Computed values

At the r2SCAN level, a (100) slab of Ir₂SrAs₂ [I4/mmm] (slab thickness = 4.0 Å) shows a mean nearest-neighbor separation of 2.527 Å, a geometric slab thickness excluding atomic radii of 3.450 Å and a min. internuclear distance of 2.352 Å. According to r2SCAN, a (100) slab of Ga₄Sc₂La [Immm] (slab thickness = 8.1 Å) has a mean nearest-neighbor separation of 2.678 Å, a geometric slab thickness excluding atomic radii of 6.599 Å and a min. internuclear distance of 2.409 Å.